Computed values

Crystal; System; Functional; Remark; ¹⁷O QCC (C_Q) [MHz]
low-density a-InGaZnO₄ (ρ = 5.24 g/cm³); "O atom (bonded to 2 Ga and 1 Zn; 2.81 Å from the defect) at an O vacancy (charge 0; the missing O was bonded to 1 Ga and 2 Zn; nearest metals Zn at 1.4 Å, Zn at 1.6 Å, Ga at 1.6 Å, Zn at 3.5 Å and Ga at 3.6 Å)"; HSE06 on r²SCAN geometries; "such values missed their lab check; a learned potential made the glass"; 5.38